DFT results

## LiCoNi<sub>4</sub>Ga<sub>2</sub> intermetallic (R-3m, no. 166), double counting: fixed, bands: r2scan, kelvin: 600
r2SCAN+DMFT at 600 K with a fixed double counting, paramagnetic results
paramagnet's gap by DMFT: 0.0 eV
paramagnet's largest lasting local moment along one axis by DMFT: 1.00 μB
largest instantaneous local moment along one axis by DMFT: 1.62 μB

## Ag<sub>2</sub>O<sub>5</sub>S<sub>2</sub> (P1, no. 1)
r2SCAN+rVV10 results
volume: 13.7 Å³/atom

## CN<sub>2</sub>TaTi<sub>2</sub> (Immm, no. 71)
derived from r2SCAN and from the RPA on formation and cohesion (on r2SCAN's orbitals) results
disagreement between the RPA's formation energy and the functional's: 0.10 eV per atom

## MgZrN<sub>2</sub> (magnesium zirconium nitride) (R-3m, no. 166)
HSE06 hybrid DFT results
calculated least direct gap: 3.17 eV

## CO<sub>6</sub>Si<sub>2</sub> (R-3, no. 148)
r2SCAN meta-GGA results
formation energy: -2.45 eV/atom

## Ba<sub>3</sub>HfO<sub>5</sub> (barium hafnium oxide) (P4/ncc, no. 130)
r2SCAN meta-GGA results
volume: 19.6 Å³/atom

## Sc4C3 (I-43d), (310) surface
r2SCAN+rVV10 results
remark: may be polar
surface energy: 2.16 J/m2

## Li<sub>6</sub>Nb<sub>4</sub>Mn<sub>5</sub>H<sub>30</sub> (lithium niobium manganese hydride) (Imm2, no. 44)
r2SCAN meta-GGA results
density: 4.00 g/cm³
energy above competing phases: 19 meV/atom
cohesive energy: 2.91 eV/atom
states at Fermi level: 0.12 per eV per atom

## Pr3Lu3CrSbTe (P-6), double counting: fixed, bands: r2scan, kelvin: 600
r2SCAN+DMFT at 600 K with a fixed double counting, paramagnetic results
remark: 4f levels left out; 4f moments left out
paramagnet's gap by DMFT: 0.0 eV
mass enhancement by DMFT: 1.38
electronic heat capacity coefficient γ by DMFT, per formula unit: 30.8 mJ/(mol K²)
lasting local moment by DMFT: 1.57 μB
instantaneous local moment by DMFT: 2.71 μB

## Bi<sub>2</sub>ZrSnS<sub>6</sub> (bismuth zirconium tin sulfide) (Pmn2<sub>1</sub>, no. 31)
r2SCAN+rVV10 results
formation energy: -0.85 eV/atom

## usovite-type Ba<sub>2</sub>CaCoF<sub>14</sub>Fe<sub>2</sub>
r2SCAN+U results
calculated band gap: 2.24 eV

## Li<sub>2</sub>Mn<sub>2</sub>GaTe<sub>5</sub> (lithium manganese gallium telluride) (P1, no. 1)
r2SCAN meta-GGA results
energy above competing phases: 70 meV/atom

## Al<sub>3</sub>C (aluminum carbide) (P2<sub>1</sub>/c, no. 14)
r2SCAN meta-GGA results
formation energy: -0.06 eV/atom

## BeAl2Ge2As4 (C2)
r2SCAN+rVV10 results
volume: 21.4 Å³/atom

## CoAl(B3O7)(OH) (Pna21)
r2SCAN meta-GGA results
bulk modulus: 36 GPa

## Ag2Bi2O3 (P21/c)
r2SCAN+rVV10 results
formation energy: -0.88 eV/atom